DFT results

DFT-r2SCAN gives one impact of a neutral 25 eV Cl atom on amorphous SiO2 with a free OH surface concentration of 1.4 × 10¹⁴ cm⁻² (normal incidence, impact line 0.34 Å from an O atom 0.6 Å below the top and 1.46 Å from a Si atom 1.2 Å below the top, slab at 0 K, at peak force on the projectile) (remark: not checked against measurements; one trajectory, not a mean; a learned potential made the glass) a potential energy relative to the slab at rest and the projectile at infinity of 8.51 eV.

PBEsol on r2SCAN geometries predicts that one impact of a neutral 25 eV Ar atom on Si(110), with one H on each top Si atom (incident along the normal, on a line that passes 1.30 Å from H 1.2 Å above the top and 1.31 Å from Si at the top, slab at 0 K, at the moment of the greatest force on the projectile) (remark: not checked against measurements; one trajectory, not a mean) has a potential energy relative to the slab at rest and the projectile at infinity of 13.64 eV.